With r2SCAN meta-GGA, we obtain for orthorhombic O3SrZn2 in Immm a lattice thermal conductivity κa at 300 K from r2SCAN BTE calculations of 4.53 W/m-K, a phonon thermal conductivity along b at 300 K from r²SCAN Boltzmann transport calculations of 5.01 W/m-K, a κph ∥ c (300 K, BTE, r2SCAN) of 4.11 W/m-K, a mean free path above which phonons carry half of the heat at 300 K (Boltzmann transport, r²SCAN) of 15.2 nm, an isotopically pure average lattice thermal conductivity at 300 K (r2SCAN, BTE) of 4.58 W/m-K and a fractional four-phonon contribution to the inverse lifetime of heat-carrying phonons at 300 K from Boltzmann transport theory at the r2SCAN level of 10.4 %.
Calculations on rhombohedral AlLu3O6 in R-3 with r2SCAN meta-GGA yield a lattice thermal conductivity κa at 300 K from r2SCAN BTE calculations of 11.95 W/m-K, a phonon thermal conductivity along b at 300 K from r²SCAN Boltzmann transport calculations of 11.95 W/m-K, a κph ∥ c (300 K, BTE, r2SCAN) of 10.60 W/m-K, a mean free path above which phonons carry half of the heat at 300 K (Boltzmann transport, r²SCAN) of 127.8 nm, an isotopically pure average lattice thermal conductivity at 300 K (r2SCAN, BTE) of 11.50 W/m-K and a fractional four-phonon contribution to the inverse lifetime of heat-carrying phonons at 300 K from Boltzmann transport theory at the r2SCAN level of 2.0 %.